{"formula": "iPr-amd adsorbed on Cu(111)", "case": "iPr-amd: N,N'-diisopropylacetamidinate", "xc": "rev-vdW-DF2", "minimum adsorbate–surface N–Cu distance [Å]": 1.97, "longest C–C bond in the adsorbed species [Å]": 1.53, "longest C–N bond in the adsorbed species [Å]": 1.48}
{"formula": "zinc-blende AlSb", "case": "Sn-on-Sb substitution (Sn_Sb), net charge -1 per defect, number density 1 x 10^20/cm^3, scattering by free charge carriers excluded", "xc": "r2SCAN + T-matrix and Boltzmann transport", "remark": "this method missed its lab check on dopants that give free carriers; the defect's scattering is probably a little low; the change in the bonds probably reaches beyond the atoms calculated", "200 K lattice thermal conductivity [W/m·K]": 80.8, "400 K lattice thermal conductivity [W/m·K]": 38.2, "600 K lattice thermal conductivity [W/m·K]": 23.5}
{"formula": "rearranged OH-terminated amorphous SiO2 after adsorption of 4.1 HCl/nm²", "case": "cell area 1.45 nm²", "xc": "r2SCAN+rVV10", "remark": "a rebuilt layer, which a real surface needn't reach; one patch of a glass that a learned potential made", "number of back bonds broken in the simulation cell": 3}
{"formula": "the reactant complex of the gas-phase reaction Al(CH3CH(CH3)O)(CH3)2 + Si(OH)(CH3)(OSiH3)2 → Al(OSi(CH3)(OSiH3)2)(CH3)2 + CH3CH(CH3)OH", "case": "singlet; second reactant: a molecular model of a silanol beside a methyl; surface modeled: a low-k organosilicate", "xc": "ωB97M-V//ωB97X-D3(BJ)", "remark": "not checked against measurements", "enthalpy minus the summed enthalpies of the isolated reactants, all at 298 K [kJ mol⁻¹]": -99.8}
{"formula": "Sn-doped CaTiO3 perovskite (1 Sn replacing Ti per 8 f.u.)", "case": "stress-free, space group P1, pseudocubic axes a ≤ b ≤ c", "xc": "PBEsol on r2SCAN+rVV10 geometries", "remark": "not checked against measurements", "mean Born effective charge Z*aa of Sn [e]": 4.95, "avg. Sn Born effective charge (BEC, bb component) [e]": 4.94, "average dynamical effective charge of tin in the c direction [e]": 5.02, "mean Born effective charge Z*aa of O [e]": -2.97, "avg. O Born effective charge (BEC, bb component) [e]": -2.97, "average dynamical effective charge of oxygen in the c direction [e]": -2.95}
{"formula": "Si0.75Ge0.25(001) channel strained to Si with HfO2/SiO2 as gate dielectric", "case": "Si atom (bonded to 1 H at 1.49 Å, 2 Si at 2.36 to 2.44 Å and 1 Ge at 2.41 Å; 0.5 Å into the Si0.75Ge0.25 from the Si0.75Ge0.25/SiO2 interface at the channel's upper face) in a stack", "xc": "r2SCAN ΔSCF on HSE06 geometries", "remark": "atoms' shifts narrowly missed their lab check; one small model of the interface; the alloy is an ordered stand-in; the frozen core made Si's shifts 12% too large in test molecules", "core-level shift (CLS) of Si 2p from its mean binding energy at interior sites of the Si0.75Ge0.25 [eV]": 0.24}
{"formula": "OH- and NH-terminated β-Si3N4(0001) (6.0 OH/nm², 6.0 NH/nm²)", "case": "HfI4 adsorbed, supercell area of 1.50 nm²", "xc": "r2SCAN+rVV10", "remark": "not checked against measurements; includes a surface proton's move; the slab has a lower form", "molecular adsorption energy (negative if bound) [eV]": -1.59}
{"formula": "Si(111) with one H on each top Si atom", "case": "etch step (*Si)2SiF2 + HF(g) + H2O(g) → (*Si)SiF3 + *SiH + H2O(g) (HF breaking the Si-Si back bond, with H2O as the proton's relay; once the site has reacted with 1 HF), cell area 1.15 nm²", "xc": "r2SCAN+rVV10", "zero-point correction to the activation barrier from the adsorbed state [eV]": -0.09, "zero-point correction to the apparent activation barrier, measured from the separated reactants [eV]": 0.08, "ZPVE correction to the pre-reaction co-adsorption energy of both molecules [eV]": 0.16, "zero-point correction to ΔEr, non-interacting reactants to non-interacting products [eV]": 0.04}
{"formula": "one Sb atom on free-standing graphene with a Stone-Wales defect", "xc": "rev-vdW-DF2 on r2SCAN+rVV10 geometries", "remark": "not checked against measurements", "Eb for penetration through the sheet, from the landing site [eV]": 6.45}
{"formula": "the gas-phase reaction MoOCl4 + C6H5OH → Mo(OC6H5)(OH)Cl4", "case": "second reactant: a molecular model of a phenolic hydroxyl; surface modeled: an oxidised carbon mask, or a resist", "xc": "PW6B95-D3(BJ)//ωB97X-D3(BJ)", "remark": "not checked against measurements", "singlet TS enthalpy relative to isolated reactants (T = 298 K) [kJ mol⁻¹]": 92.7}
{"formula": "Pt adatom on free-standing phosphorene", "xc": "dielectric-dependent range-separated hybrid r2SCAN", "thermodynamically stable charge state with the Fermi level at mid-gap [e]": 0.00, "only stable charge state [e]": 0.00}
{"formula": "reaction Al(CH3CH(CH3)O)(C2H5)* → Al(CH3CH(CH3)O)* + C2H5* on Al-terminated γ-TiAl(110)", "xc": "harmonic transition-state theory on rev-vdW-DF2", "remark": "this method missed its lab check on barriers", "log10 kf(200 °C) in s⁻¹": 4.0, "log10 kf(300 °C) in s⁻¹": 5.6, "log10 kf(400 °C) in s⁻¹": 6.7, "300 °C reverse rate constant per site at unit coverages, log10(k/s⁻¹)": 11.8}
{"formula": "WOCl4 adsorbed on the Ru(0001)(2×2)-O surface with O in hcp hollows at 1/4 ML", "case": "molecular adsorption, coverage 0.99 nm⁻²", "xc": "rev-vdW-DF2", "remark": "not checked against measurements; at best metastable, as a reacted form is lower in r2SCAN+rVV10", "adsorption energy, defined as E(adsorbate/surface) − E(surface) − E(free adsorbate) [eV]": -2.61}
{"formula": "amorphous Si2N2O surface terminated with 1.7 NH2, 3.4 OH and 3.4 NH groups per nm²", "case": "SiHCl3 adsorbed, cell footprint 1.18 nm², gas pressure set to 10 Pa", "xc": "transition-state theory on rev-vdW-DF2//r2SCAN+rVV10", "remark": "not checked against measurements; includes a surface proton's move; one patch of a glass that a learned potential made; the slab has a lower form", "log10 of the equilibrium fractional coverage by the intact molecule at 250 °C, ignoring reactions": -10.6}
{"formula": "bare Ru(0001) versus methylated amorphous SiO2 (SiOCH model) with 2.8 Si-CH3 per nm² and 1.4 OH per nm²", "case": "initial uptake of bis(ethylcyclopentadienyl)ruthenium after the inhibitor diethyl sulfide (100 Pa; a full layer wherever it stays), precursor gas at 10 Pa", "xc": "transition-state theory on optB88-vdW//r2SCAN+rVV10 (no better than guessing on published processes)", "remark": "r2SCAN+rVV10 missed its lab check on sticking probabilities; first steps on ideal surfaces, not a film's selectivity; one patch of a glass that a learned potential made; the limits are for a further step that takes 1 s or no time; the slab may have a lower form; this approach missed its lab check on selectivity; uptake on Ru(0001) is rough; uptake on SiOCH may be too high", "lower bound on the uptake rate on Ru(0001) relative to that on SiOCH at 150 °C, as log10": 6.0, "upper bound of log_10(r_Ru(0001)/r_SiOCH), r = uptake rate, at 150 °C": 9.7}
{"formula": "the gas-phase reaction MoOF4 + HOSiH2OSiH2OH → Mo(OSiH2OSiH2OH)(OH)F4", "case": "second reactant: a molecular model of a pair of neighbouring silanols; surface modeled: silica", "xc": "transition-state theory with Eckart tunneling on r2SCAN-D4//ωB97X-D3(BJ) (ωB97X-V for some structures)", "remark": "not checked against measurements; a proton relay through the neighboring OH wasn't searched, and can be far lower", "log₁₀ of the rate coefficient in cm³ molecule⁻¹ s⁻¹ at 100 °C in the high-pressure limit": -23.1, "log₁₀ of the rate coefficient in cm³ molecule⁻¹ s⁻¹ at 200 °C in the high-pressure limit": -21.6, "log₁₀ of the rate coefficient in cm³ molecule⁻¹ s⁻¹ at 300 °C in the high-pressure limit": -20.6, "log₁₀ of the rate coefficient in cm³ molecule⁻¹ s⁻¹ at 400 °C in the high-pressure limit": -19.8}
{"formula": "gas-phase ion-pair formation e⁻ + MoO2EtCl → MoO2Et⁺ + Cl⁻ + e⁻", "xc": "r2SCAN-D4//ωB97X-D3(BJ)", "remark": "not checked against measurements", "Eth (thermochemical, 0 K) [eV]": 9.01}
{"formula": "CuCl⁻ + C2H4⁺ ion-pair channel of gas-phase CuCl(C2H4) under electron impact", "xc": "ωB97M-V//ωB97X-D3(BJ)", "remark": "not checked against measurements; unsure, as CCSD(T) disagrees", "Eth (thermochemical, 0 K) [eV]": 10.52}
{"formula": "hexagonal Zr5GeSb3", "sg": "P6_3/mcm, hexagonal", "case": "crystal structure from r2SCAN", "xc": "PBEsol + Boltzmann transport with a constant mean free path", "remark": "the same calculation in r2SCAN missed its lab check", "1/(e·abs(mean RH)) at 295 K [×10²² cm⁻³]": 0.454, "μH(295 K) per nm of mean free path [cm2/V·s]": 5.21}
{"formula": "regular Si-Ge bond near the interface of SiO2 on Ge(001)", "case": "0.2 Å into the amorphous SiO2 from interface 2, total charge 0, reaction: Si-Ge + H2 → Si-H + H-Ge", "xc": "r2SCAN+rVV10", "remark": "one path at one site in one model; not checked against measurements", "apparent activation energy relative to the separated neutral site and gas-phase H2 [eV]": 2.04, "energy of the final state with respect to the neutral site plus free H2 [eV]": 0.78}
{"formula": "amorphous InGaZnO4 quenched at 3 K/ps", "case": "O atom (bonded to 1 In and 3 Zn; 2.63 Å from the defect) at interstitial H (charge -1; as H on metal; nearest metals Zn at 1.6 Å, In at 1.8 Å, In at 3.4 Å, In at 3.4 Å and Zn at 3.4 Å)", "xc": "DFT-r2SCAN", "remark": "not checked against measurements; a learned potential made the glass; usually not the lowest form at this charge; includes a lasting rearrangement of the glass; without the cell's charged background, about 0.2 eV higher per unit of positive charge; with the core hole its sign may differ", "initial-state O 1s core-level shift (CLS) from the mean O binding energy in the defect-free film [eV]": -0.34, "initial-state ΔBE(O 1s) vs. the same atom without the defect [eV]": -0.15}
{"formula": "cleavage of oxygen from surface-bound HCO, with CH and O both staying adsorbed, on Al3Ta(110) terminated by aluminum", "xc": "r2SCAN+rVV10//rev-vdW-DF2", "remark": "not checked against measurements", "reaction energy E_rxn, non-interacting separate adsorbates [eV]": -1.73}
{"formula": "orthorhombic calcium palladium germanide Ca2Pd2Ge", "sg": "Fdd2, orthorhombic", "case": "after r2SCAN structural relaxation, unit cell with c < a < b", "xc": "PBEsol + Boltzmann transport with a constant mean free path", "remark": "the same calculation in r2SCAN missed its lab check; the mean Hall coefficient's sign depends on the scattering that is assumed; so anisotropic that a polycrystal's value can lie far from the mean", "ordinary Hall coefficient R0 at 295 K in a weak field parallel to a (negative for electron-like carriers) [×10⁻¹⁰ m³/C]": -39.1, "ordinary Hall effect (OHE) coefficient in a weak b-axis magnetic field at 295 K (negative for electrons) [×10⁻¹⁰ m³/C]": -20.0, "RH (ordinary, B → 0, B ∥ c, T = 295 K, negative if electron-like) [×10⁻¹⁰ m³/C]": -6.70, "ordinary Hall coefficient R0 in the weak-field limit at 295 K, averaged over directions (negative for electron-like carriers) [×10⁻¹⁰ m³/C]": -21.9}
{"formula": "iPrOH adsorbed on bare Mo(110)", "case": "molecular adsorption, coverage 0.89 nm⁻²", "xc": "r2SCAN+rVV10", "remark": "this method missed its lab check", "adsorption energy, defined as E(adsorbate/surface) − E(surface) − E(free adsorbate) [eV]": -1.20}
{"formula": "clean Cu2O(111)", "case": "ordered monolayer of the amine C4H11N (R-NH2 → RNH2*, R = butyl)", "xc": "BEEF-vdW on rev-vdW-DF2 geometries", "remark": "not checked against measurements; a non-stoichiometric surface may be more stable; a small difference, which magnifies errors; at one density or more, not every molecule is bonded to the surface; at one density or more, includes a rearrangement of the surface", "grafting energy per additional molecule between grafting densities of 3.23 and 4.84 nm⁻² (negative = favourable) [eV]": -0.5}
{"formula": "SnHF⁺ + H + 2e⁻ channel in electron ionization of gaseous SnH2F", "xc": "ωB97M-V//ωB97X-D3(BJ)", "remark": "not checked against measurements", "Eth (thermochemical, 0 K) [eV]": 10.90}
{"formula": "Ta substituting for one Si atom at a depth of 1.9 Å in Si-terminated PtSi(011)", "case": "crystal axes b, a, c in order of increasing length", "xc": "rev-vdW-DF2", "remark": "this method missed its lab check on pure metals", "energy to replace one silicon atom with tantalum using the elemental solids as reservoirs [eV]": 1.73, "solute segregation energy (zero at the corresponding site 5.1 Å deep, negative where this site is more stable) [eV]": -0.14}
{"formula": "Cu(iPr-amd) adsorbed on Al-terminated θ-CuAl2(001) precovered with 15.9 Al per nm²", "case": "1.83 nm² cell, iPr-amd: N,N'-diisopropylacetamidinate", "xc": "rev-vdW-DF2", "Bader net charge Q_ads [e]": -1.72, "ΔΦ (after minus before adsorption) [eV]": -0.76, "largest harmonic frequency of the adsorbed species [1/cm]": 3077}
{"formula": "bare (111)-oriented iridium surface", "case": "Pt atom (in C9H15Pt; bonded to 8 C) of the adsorbed product of the step Pt(MeCp)Me3 → C9H15Pt* + H* (Pt(MeCp)Me3 dissociates at a C-H bond of the ring's methyl), surface coverage 0.98 nm⁻²", "xc": "r2SCAN on r2SCAN+rVV10 geometries", "remark": "the product may have lower forms", "atoms-in-molecules (AIM) charge on Pt in the ground state [e]": 0.48}
{"formula": "isolated Ar⁰–Zr⁰ atom pair", "case": "collision treated classically, repulsive wall only, lowest state found, as a function of relative translational energy", "xc": "scalar-relativistic LDA", "remark": "not checked against measurements", "elastic momentum-transfer cross section Qm at 100 eV [Å²]": 4.19, "elastic momentum-transfer cross section Qm at 300 eV [Å²]": 2.48, "elastic momentum-transfer cross section Qm at 1000 eV [Å²]": 1.23, "elastic momentum-transfer cross section Qm at 3000 eV [Å²]": 0.589}
{"formula": "cubic aluminum arsenide AlAs", "sg": "F-43m, cubic", "case": "(111) coherent twin boundary, rotation twin, n = 10×10²⁰ cm⁻³", "xc": "LDA on r2SCAN geometries", "remark": "not checked against measurements", "fault energy per unit area [mJ/m²]": 26.0}
{"formula": "Co(0001) with 4.8 Br per nm² on its terrace", "case": "etch step *CoBr + *Br → CoBr2(g) (the Co is an adatom, and takes Br from the terrace), 0.84 nm² cell", "xc": "r2SCAN+rVV10", "QTAIM charge of the reacting Br atom in the transition state [e]": -0.43}